At the r2SCAN+rVV10//rev-vdW-DF2 level, breakdown of CH2CH already adsorbed on Hf/N-terminated HfN(100) into CH2* and CH* (remark: the same calculation in rev-vdW-DF2 missed its lab check) shows an activation barrier from the adsorbed reactant of 1.88 eV. According to r2SCAN with semicore states, an O atom (bonded to 3 Ga at 1.85 to 1.93 Å) in amorphous ternary oxide containing gallium and zinc in a mole ratio of 2 to 1 (defect-free, quenched sample 4) (remark: such values missed their lab check; a learned potential made the glass) has a quadrupole coupling C_Q of ¹⁷O of 5.10 MHz. According to harmonic transition-state theory on optB88-vdW//rev-vdW-DF2, the reaction Ir(C2H4)2(acac)* + O* → Ir(C2H4)2* + CH3C(O)2CHC(CH3)O* on Ir(111) precovered with 7.4 O per nm² (1.61 nm² cell, acac: acetylacetonate) (remark: the same calculation in rev-vdW-DF2 missed its lab check on clean surfaces' barriers; only an estimate, as no saddle converged; may be too fast, as any rise to the separated fragments isn't counted) has a log10 of the forward rate constant in s⁻¹ (200 °C, per site at unit coverages) of -8.7, a log10 of the forward rate constant in s⁻¹ (300 °C, per site at unit coverages) of -4.5 and a log10 of the forward rate constant in s⁻¹ (400 °C, per site at unit coverages) of -1.5. According to PBEsol + Boltzmann transport, TiRuP (space group P-62m) (remark: the same calculation in r2SCAN missed its lab check; the phonons aren't converged; the lattice has imaginary phonons at 295 K in one or more functionals; the mean free path is too short for Boltzmann transport to be reliable) has a phonon-limited resistivity at 673 K (along a) of 847 μΩ cm, a phonon-limited resistivity at 673 K (along c) of 248 μΩ cm and a phonon-limited resistivity at 673 K (averaged over directions) of 469 μΩ cm. According to harmonic transition-state theory on RPBE//rev-vdW-DF2, the reaction Mo(CH2CHCH2)Cp(CO)2* → Mo(CH2CHCH2)(CO)2* + (Cp)* on Mo(110) precovered with 11.4 O per nm² (1.75 nm² cell) (remark: the layer rearranges into a higher form than its reference, and a lower one may exist; the layer has a lower arrangement that the search missed; a lower path may have been missed; only an estimate, as no saddle converged; may be too fast, as any rise to the separated fragments isn't counted; DFT didn't follow the whole path; the reactant is unbound in this method, so this means little) has a log10 of the forward rate constant in s⁻¹ (200 °C) of -13.4, a log10 of the forward rate constant in s⁻¹ (300 °C) of -8.3 and a log10 of the forward rate constant in s⁻¹ (400 °C) of -4.6. According to PBEsol on r2SCAN geometries, the recoil ejection of F from the surface of fluorinated wurtzite ZnO(0001), with 5.6 bridging F per nm² (kick along the outward normal to the F atom, which has 3 F-Zn bonds to the surface and lies 0.01 Å below the highest atom, 1.08 nm² cell at 0 K) (remark: not checked against measurements; not converged with the k-mesh) has a frozen-atom removal energy (to take neutral F far away with every atom frozen) of 5.30 eV. At the LC-ωPBE-D3(BJ)/SMD//B3LYP-D4 level, HF-mediated Hf–O bond scission in the HfO2 model cluster Hf(OH)3-OHf(OH)3 in water (no further explicit waters, etchant at 1 mol/L, a path on which the metal first binds the new group) (remark: this method missed its lab check; the metal has fewer neighbors than in many solids, so may react far more easily than its film; the metal may hold too few waters; ωB97M-V's barriers on metals are below measured ones; forms with a further bridge, which can be much lower, were left out) shows a Gibbs energy barrier at 25 °C (largest rise from the reactants or any minimum reached first) of 64.1 kJ/mol and a log10 of the Eyring rate per bond in s⁻¹ (25 °C, 1 mol/L of etchant) of 1.6. At the PBEsol ΔSCF on r2SCAN+rVV10 geometries level, a C atom (bonded to 3 H and N; C-N 1.42 Å; one of 2 alike) of intact adsorbed ZrCp(NMe2)3 on Ru(0001) slab with an ordered (2×2) overlayer of O adatoms in threefold hcp positions (¼ monolayer) (coverage 0.99 per nm²) (remark: not checked against measurements) shows a core-level C 1s binding-energy shift (relative to C bonded to 3 H and N in gaseous ZrCp(NMe2)3, after adding the adsorbate-free surface's work function) of -0.52 eV. At the HSE06-D3(BJ)//r2SCAN+rVV10 level, the etch step (*Sb)2(*SbCl)GaCl → the surface without it + GaCl(g) (GaCl leaving; once the site has reacted with 1 Cl2) on clean GaSb(110) (1.58 nm² cell) (remark: not checked against measurements; it's only for a move to another site; the saddle may be that of another motion) shows an activation barrier of 1.94 eV, a reverse barrier (from the adsorbed products) of 0.87 eV and an overall barrier (largest rise from any state to a later one, desorption included) of 2.24 eV. According to DFT-r2SCAN, a Ga atom (bonded to 4 O; 3.94 Å from the defect) at an O vacancy (charge +2; the missing O was bonded to 3 In; nearest metals In at 2.3 Å, In at 2.4 Å, In at 2.8 Å, In at 3.6 Å and In at 3.6 Å) in amorphous In-Ga-Zn-O (In:Ga:Zn = 4:1:1) (remark: not checked against measurements; a learned potential made the glass; includes a lasting rearrangement of the glass; without the cell's charged background, about 0.2 eV higher per unit of positive charge; with the core hole its sign may differ) has an initial-state Ga 1s binding-energy shift (relative to its element's mean in the defect-free film) of 0.14 eV and an initial-state Ga 1s binding-energy shift (relative to the same atom without the defect) of 0.01 eV. At the r2SCAN+rVV10 level, a surface N atom (bonded to 2 Si, and to Si of the adsorbate; level with the adsorbate-free surface's top heavy atom; one of 2 alike) beside reacted SiCl4 (split into Cl2Si (on N) and 2 × Cl (on Si)) on bare (10-10) β-Si3N4 (coverage 0.76 per nm²) (remark: other products may be lower) shows a shortest bond length N-Si of 1.74 Å, a longest bond length N-Si of 1.75 Å and a bond length N-Si (to the adsorbate) of 1.73 Å. According to r2SCAN+rVV10 + harmonic transition-state theory on rescaled rev-vdW-DF2 geometries and vibrations, H out-diffusion at the Rh(100) surface (the most weakly bound atom of an adsorbed layer of 15.5 H atoms/nm² (9 per cell), with the others left on the surface, from its most stable site 2.15 to 4.3 Å deep to that up to 2.15 Å deep, no tunneling) (remark: not checked against measurements) has a log10 of the rate constant in s⁻¹ (200 °C) of 7.0, a log10 of the rate constant in s⁻¹ (300 °C) of 8.0 and a log10 of the rate constant in s⁻¹ (400 °C) of 8.7. According to transition-state theory on HSE06-D3(BJ)//r2SCAN+rVV10, the reaction O-Ti(OtBu)3* + H2O → O-Ti(OH)(OtBu)2* + tBuOH (co-reactant's ligand exchange; following O-H* + Ti(OtBu)4 → O-Ti(OtBu)3* + tBuOH; the grafted Ti is bonded to one O of the surface) on α-cristobalite SiO2(101) with 4.9 single silanols per nm² (1.63 nm² cell) (remark: r2SCAN+rVV10 missed its lab check on barriers; a higher saddle may lie on the way; the products lie above the transition state) has a log10 of the rate constant of crossing the barrier in s⁻¹ (from the adsorbed state, 300 °C) of 6.5 and a log10 of the rate constant of crossing the barrier in s⁻¹ (from the adsorbed state, 400 °C) of 7.3. According to BEEF-vdW on rev-vdW-DF2 geometries, an ordered monolayer of the carboxylic acid C13H23F3O2 (R-COOH → RCOO* + H*, R = 12,12,12-trifluorododecyl, H* on a surface anion) on rutile TiO2, clean (110) surface (3.92 molecules per nm², 3 per cell) (remark: this kind of calculation missed its lab check; sensitive to the slab's thickness; such changes were mostly too negative; not every molecule is bonded to the surface; protons moved, so the layer isn't quite the equation's product) has a change in work function on coating (the step in the vacuum level, with no band bending) of -0.54 eV. At the r2SCAN ΔSCF level, a pair made of N incorporated on the C sublattice and S incorporated on the C sublattice in 4H-SiC (4H polytype, charge +1, on the C site with 4 Si at 1.88 to 1.90 Å and the C site with 4 Si at 1.89 Å, atom: N with 4 Si at 1.82 to 2.06 Å, part of the defect) (remark: such values missed their lab check) shows a core-level N 1s binding-energy shift (relative to N on C's site at charge +1) of -0.86 eV, an initial-state part of the N 1s shift (relative to N on C's site at charge +1) of -0.65 eV and a final-state (screening) part of the N 1s shift (relative to N on C's site at charge +1) of -0.21 eV. According to PBE0-D3(BJ) on r2SCAN+rVV10 geometries, the reaction Si-N + HCl → Si-Cl + H-N of one molecule with one Si-N bond in amorphous-phase Si2N2O (at one 1.87 Å bond picked for a low product, with the attacked Si bonded to 1 O and 3 N, and the leaving N to 3 Si at angles of 89° and 153° to the bond) (remark: not checked against measurements; a learned potential made the glass) has an energy of the molecule beside the bond before it reacts (relative to the free gas and the empty glass) of 0.06 eV.